DFT results

Task: estimate the r²SCAN on HSE06 geometries result for C on Si's site next to a vacancy of N in beta-Si3N4 (space group P63/m) (charge -2, spin 1/2, on the N site with 3 Si at a mean 1.74 Å, about C1 symmetry, nucleus: N with 1 C at 1.47 Å and 2 Si at 1.74 to 1.76 Å, 1.47 Å from the atom with the most spin) (remark: in a test radical the isotropic part was over 25% off the all-electron value).
Answer: isotropic part of the nitrogen-14 hyperfine tensor 0.45 MHz and axial part b of the ¹⁴N hyperfine interaction (A∥ = a_iso + 2b) 2.70 MHz